We ran r2SCAN+U on MgFe₃Ge₂O₈ [R3̄m] and found that its largest site-resolved magnetic moment is 3.48 μB, its μ_0M is 0.00 T and its min(E_non-FM) − E_FM is -12 meV per magnetic atom.

We ran r2SCAN on a (001)-oriented BaLaRuGeO surface [P4/nmm] and found that its E_surf is 0.30 J/m^2.

We ran a learned potential (on structures that it relaxed and DFT didn't) on Li₂MnFeO₄ [Imma] (ion: Li, by: vacancy, directions: 1) and found that its Li vacancy migration barrier along the lowest-energy path (machine-learning potential) is 0.32 eV.

When LiSrAs [P6̄m2] is calculated with HSE06, the calculated band gap is 1.21 eV.

When a (111)-oriented NiCu₃ surface [Pm3̄m] is calculated with RPBE, the RPBE ΔE_ads(*H) is -0.32 eV.

When Lu2Mn2O7 [Fd-3m] is calculated with r2SCAN+U, the calculated E_g^dir is 1.81 eV.

We ran r2SCAN on CsTiS2 [Immm] (no spin) and found that its average volume per atom is 32.2 Å^3/atom.

When NbFeSb half-Heusler is calculated with r2SCAN, the modulus of elasticity in shear is 89 GPa and the elastic modulus (E) is 229 GPa.